DFT results

Sb single atom on pristine GaS monolayer, free-standing, activated state for permeation through the membrane
functional: r2SCAN+rVV10
deformation energy, E_def, of the 2D sheet: 4.61 eV

rutile-type TiO₂ with 1 Zr substituted for Ti per 8 formula units, P1 phase, epitaxially strained in the (101) plane to match SnO₂
functional: HSE06 on r2SCAN+rVV10 geometries
remark: not checked against measurements; for one orientation of the dopants
calculated band gap: 3.67 eV

amorphous In-Ga-Zn oxide (In:Ga:Zn = 5:1:3), In atom (bonded to 5 O; to 6 O without the defect; 3.33 Å from the defect) at an O vacancy holding two H (charge +2; as one H on metal and a hydroxyl; the missing O was bonded to 3 In and 1 Ga; nearest metals Ga at 1.8 Å, In at 2.3 Å, In at 2.3 Å, In at 2.3 Å and In at 3.5 Å)
functional: HSE06 on r2SCAN geometries
remark: such values missed their lab check, which had only other elements; a learned potential made the glass
¹¹⁵In NMR quadrupolar coupling parameter C_Q: 334 MHz

InP, V_P center, charge +2, spin 1/2, about C3v symmetry, nucleus: In with 3 P at 2.51 Å, 4.64 Å from the atom with the most spin
functional: r2SCAN on HSE06 geometries
remark: this charge is never the stable one; the isotropic part lacks core polarization; in a test radical the isotropic part was over 25% off the all-electron value
¹¹⁵In isotropic hyperfine constant: 42.0 MHz
axial hyperfine parameter b for indium-115 (with A∥ = a + 2b): 33.3 MHz

the first transition state in the aqueous cleavage of the Si-N bond of Si(OH)3-NH2 (a cluster model of silicon nitride) by F⁻, 4 further explicit waters, etchant at 1 mol/L, associative path; at this point: Si-F forms
functional: B3LYP-D4/C-PCM
d(Si–N) for the bond to the leaving group: 1.728 Å
imaginary frequency magnitude: 170 cm^-1
forming Si–F bond distance: 2.233 Å
angle between the forming bond and the leaving-group bond: 81 degrees

gas-phase ligand exchange Mo(CH2CHCH2)Cp(CO)2 + AlH3 → MoHCp(CO)2 + AlH2(CH2CHCH2)
functional: transition-state theory with Eckart tunneling on PBE0-D3(BJ)//ωB97X-D3(BJ)
remark: not checked against measurements; one step's saddle wasn't found in DFT; the pair may be trapped as a complex
log10 rate constant (cm3 molecule-1 s-1, 100 °C, high-P limit): -24.0
log10 rate constant (cm3 molecule-1 s-1, 200 °C, high-P limit): -20.4
log10 rate constant (cm3 molecule-1 s-1, 300 °C, high-P limit): -18.7
log10 rate constant (cm3 molecule-1 s-1, 400 °C, high-P limit): -17.8

amorphous Zr₂Al₂O₇ network, one H2O molecule, site of lowest insertion energy in one supercell, nearest atom of the unperturbed glass 2.06 Å from its center, tightest contact H–O 1.32 Å
functional: r2SCAN on r2SCAN+rVV10 geometries
remark: not checked against measurements; a learned potential made the glass; bonds of the glass change; for the intact gas, which may also react with the glass
E_sol (vs. free gas, < 0 if bound): -0.47 eV

elementary step Nb(CH₃)₃Cl* + * → Nb(CH₃)₂Cl* + CH₃* on Si-terminated NbSi₂(101̄2)
functional: harmonic transition-state theory on rev-vdW-DF2
remark: this method missed its lab check on barriers; the surface itself rearranges; the path may rise further; the barrier may be too low, as DFT didn't follow the whole path; only an estimate, as no saddle converged
log10 of the reverse rate constant in s⁻¹ at 300 °C, per site at unit coverages: 0.3

amorphous In-Zn mixed oxide with a molar In-to-Zn ratio of 1:3, In atom (bonded to 6 O; 2.64 Å from the defect) at interstitial H (charge -1; as H on metal; nearest metals Zn at 1.7 Å, Zn at 1.7 Å, In at 2.6 Å, Zn at 2.8 Å and Zn at 3.0 Å)
functional: r2SCAN meta-GGA
remark: not checked against measurements; a learned potential made the glass; usually not the lowest form at this charge; includes a lasting rearrangement of the glass; without the cell's charged background, about 0.2 eV higher per unit of positive charge; with the core hole its sign may differ
initial-state In 1s core-level binding energy shift relative to the In average in the defect-free film: 0.14 eV
initial-state In 1s core-level binding energy shift relative to the same atom in the defect-free structure: 0.03 eV

(100) surface of Si₀.₅Ge₀.₅ in the 2×1 reconstruction with one H at each end of every dimer, etch step (*Ge)2(*SiH)GeH + Cl(g) → (*Ge)2(*SiH)Ge• + HCl(g) (Cl• taking H), 1.22 nm² surface cell
functional: HSE06-D3(BJ)//r2SCAN+rVV10
remark: not checked against measurements; one random arrangement of the alloy; without the halogen atom's spin-orbit coupling
E(separated products) − E(separated reactants): -1.41 eV
adsorbed product complex energy with respect to the isolated reactants: -1.67 eV

AlSb in #216, APB on (110), laterally displaced from the ideal geometry, in-plane biaxial strain ε = −2%
functional: LDA on r2SCAN geometries
remark: not checked against measurements
fault energy per unit area: 441 mJ/m²

AlF3 adsorbed on Al-terminated γ-TiAl(110)
functional: optB88-vdW//rev-vdW-DF2
remark: the same calculation in rev-vdW-DF2 missed its lab check on binding energies
harmonic ΔG_ads at 200 °C, 10 Pa: -0.95 eV
harmonic ΔG_ads at 300 °C, 10 Pa: -0.69 eV
harmonic ΔG_ads at 400 °C, 10 Pa: -0.44 eV

ScAl₃ in #221, vacancy-mediated In diffusion, substitutional on the Al site, paired with V_Al
functional: r2SCAN meta-GGA
remark: not checked against measurements; activation energies built on it missed their lab check
3D migration barrier: 1.14 eV
energy of the highest solute–vacancy exchange transition state above the lowest-energy solute–vacancy pair: 0.88 eV

the reaction COOH* → CO2* + H* on Si-terminated TaSi2(10-12)
functional: rev-vdW-DF2
remark: this method missed its lab check
forward activation barrier from the adsorbed reactant: 0.73 eV

Hf-substituted perovskite SrTiO₃ (1 Hf on Ti sites per 4 formula units), P4 phase, epitaxially strained in the (001) plane to match SrVO₃
functional: r2SCAN+rVV10
remark: not checked against measurements; for one orientation of the dopants
effective number of neighbours coordinating hafnium: 5.9
largest Hf displacement magnitude u_max from ideal positions: 0.04 Å
mean titanium–ligand distance: 1.924 Å
smallest nearest-neighbor distance around Ti: 1.845 Å
effective number of neighbours coordinating titanium: 5.6
largest Ti displacement magnitude u_max from ideal positions: 0.17 Å

cyclo[C(CHCH2)CH(O)CHCHCHCH] adsorbed on Ru(10-15)
functional: rev-vdW-DF2
shortest adsorbate-to-substrate C–Ru bond distance: 2.13 Å
shortest adsorbate-to-substrate O–Ru bond distance: 2.03 Å
max. C-C bond length (adsorbate): 1.54 Å
C–O bond length in the adsorbate: 1.42 Å

Al-site Co at the symmetric tilt grain boundary with (101) boundary plane and [010] tilt axis in θ-CuAl₂, substitutional at an Al site 1.4 Å from the GB plane, one solute per 0.92 nm²
functional: r2SCAN meta-GGA
remark: not checked against measurements; a lower structure of the clean boundary exists; the solute relaxes over 1 Å off that site
segregation energy from substitutional solution in the CuAl₂ bulk (negative when the solute is bound): -0.06 eV

gas-phase ion-pair formation e⁻ + ZnCl2(NCMe) → ZnCl2⁻ + MeCN⁺ + e⁻, NCMe: acetonitrile
functional: r2SCAN-D4//ωB97X-D3(BJ)
remark: not checked against measurements
thermodynamic threshold (T = 0 K): 11.12 eV

CF on clean CoSi₂(111) with a Si-Co-Si trilayer termination, associative (non-dissociative) adsorption at 0.91 nm⁻²
functional: vdW-DF2
remark: not checked against measurements; at best metastable, as a reacted form is lower in r2SCAN+rVV10; a bond of the surface opens
Ead (negative values indicate attraction to the surface): -2.97 eV

In₂RhLi in #225
functional: r2SCAN + spin-orbit coupling + Boltzmann transport
remark: the same calculation in r2SCAN missed its lab check
phonon-limited electrical resistivity at 295 K: 8.95 μΩ cm
phonon-limited electrical resistivity at 373 K: 11.5 μΩ cm
phonon-limited electrical resistivity at 673 K: 20.9 μΩ cm

amorphous Ga-Zn mixed oxide with a molar Ga-to-Zn ratio of 1:2, O atom (bonded to 1 Ga and 3 Zn; 2.80 Å from the defect) at an O vacancy holding one H (charge -1; as H on metal; the missing O was bonded to 2 Ga and 1 Zn; nearest metals Zn at 1.6 Å, Ga at 1.8 Å, Zn at 3.0 Å, Ga at 3.2 Å and Zn at 3.3 Å)
functional: r2SCAN meta-GGA
remark: not checked against measurements; a learned potential made the glass; metals trap two of the electrons, and in HSE06 such forms are almost never as stable as charge +1; without the cell's charged background, about 0.2 eV higher per unit of positive charge; with the core hole its sign may differ
initial-state O 1s core-level binding energy shift relative to the O average in the defect-free film: 1.05 eV
initial-state O 1s core-level binding energy shift relative to the same atom in the defect-free structure: 0.14 eV

dissociative electron capture by gaseous SiH₃ to give SiH₂⁻ and atomic hydrogen
functional: ωB97M-V//ωB97X-D3(BJ)
remark: not checked against measurements
thermodynamic threshold (T = 0 K): 1.84 eV

interstitial oxygen in amorphous indium zinc oxide (In:Zn = 5:1), at a site where it rests at charge 0 as a peroxide ion, with O bonded to Zn at 2.05 Å, In at 2.30 Å, In at 2.37 Å, and O bonded to In at 2.12 Å, In at 2.23 Å, In at 2.39 Å, Fermi level at the conduction band minimum, against ½O2
functional: HSE06 hybrid DFT
remark: a learned potential made the glass; not checked against measurements, and a related check on crystals missed; one site in one model
formation energy in charge state 0: 1.13 eV
formation energy in charge state -2: 0.07 eV

gaseous HfMeCl2⁺, singlet, cation of: dichloro(methyl)hafnium
functional: ωB97X-D3(BJ)
Hirshfeld atomic charge of Hf: 1.10 e
total Hirshfeld charge of the methyl group: -0.02 e
Hirshfeld charge on each Cl atom: -0.04 e